MgHg2Se3 (Imm2), La on Hg's site | r2SCAN+rVV10 with HSE06 band edges | (0/+) donor level above the valence band 0.96 eV | (0/+) donor level below the conduction band 0.01 eV
AgIn2AsS2 (I-4m2), S on As's site | hybrid DFT (HSE06) | (0/+) donor level above the valence band 0.80 eV | (0/+) donor level below the conduction band 0.00 eV
ZnAs (Pbca), Si on As's site | r2SCAN with HSE06 band edges | (−/0) acceptor level above the valence band 0.01 eV | (−/0) acceptor level below the conduction band 0.90 eV
Mo4O15Y2 (P2_1/c), point defect C_O, site 4e at 0.26 0.64 0.38 | hybrid DFT (HSE06) (remark: further charges may be stable) | (3+/4+) transition level above the valence band 2.13 eV | (3+/4+) transition level below the conduction band 2.67 eV | (2+/3+) triple donor level above the valence band 2.40 eV | (2+/3+) triple donor level below the conduction band 2.40 eV | (+/2+) double donor level above the valence band 3.00 eV | (+/2+) double donor level below the conduction band 1.80 eV
Cd3O5Si (P4/nmm), point defect O_i | r2SCAN with HSE06 band edges | (0/+) donor level above the valence band 1.19 eV | (0/+) donor level below the conduction band 1.32 eV
wurtzite BeO (P6_3mc), (H_i + F_O) complex | PBE0 (remark: some electrons of F_O–H_i(-4) may be the host's own; F_O–H_i(-4) may not be converged) | (4−/2−) transition level above the valence band 9.45 eV
AsGaSZn (R3m), point defect v_Zn | hybrid DFT (HSE06) (remark: further charges may be stable) | (2−/−) double acceptor level above the valence band 0.53 eV | (2−/−) double acceptor level below the conduction band 1.39 eV
Ba3ZnON2 (P4/mmm), O vacancy | hybrid DFT (HSE06) (remark: further charges may be stable) | (+/2+) double donor level above the valence band 0.08 eV | (+/2+) double donor level below the conduction band 1.21 eV | (0/+) donor level above the valence band 1.20 eV | (0/+) donor level below the conduction band 0.09 eV
ordered Mg0.4Cd0.6Se (I-4m2), point defect Se_i | hybrid DFT (HSE06) | (+/2+) double donor level above the valence band 0.12 eV | (+/2+) double donor level below the conduction band 2.13 eV | (0/+) donor level above the valence band 0.45 eV | (0/+) donor level below the conduction band 1.81 eV
orthorhombic Bi2O5Si (Cmc2_1), point defect Pb_Bi | r2SCAN with HSE06 band edges | (−/0) acceptor level above the valence band 1.10 eV | (−/0) acceptor level below the conduction band 2.92 eV
S2Sb2Se (R-3m), point defect v_S | r2SCAN+rVV10 with HSE06 band edges (remark: further charges may be stable) | (0/2+) transition level above the valence band 0.78 eV | (0/2+) transition level below the conduction band 0.10 eV
ordered Hg0.5Zn0.5S (Pmn2_1), point defect H_i | DD-RSH-CAM | (0/+) donor level above the valence band 1.88 eV | (0/+) donor level below the conduction band 0.01 eV
AlGaSe6Zn3 (R3), point defect Dy_Zn | r2SCAN with HSE06 band edges (remark: 4f levels left out) | (3−/−) transition level above the valence band 2.55 eV | (3−/−) transition level below the conduction band 0.03 eV
Tl4SiS4 (Cc), Br on S's site, site 4a at 0.35 0.35 0.63 | DD-RSH-CAM | (−/+) transition level above the valence band 2.03 eV | (−/+) transition level below the conduction band 0.64 eV
Al2S4Zn (Fd-3m), point defect Li_Zn | DD-RSH-CAM | (−/+) transition level above the valence band 0.79 eV | (−/+) transition level below the conduction band 3.07 eV
O4SnTi (Cm), point defect O_i | hybrid DFT (HSE06) (remark: further charges may be stable) | (2−/0) transition level above the valence band 2.49 eV | (2−/0) transition level below the conduction band 1.18 eV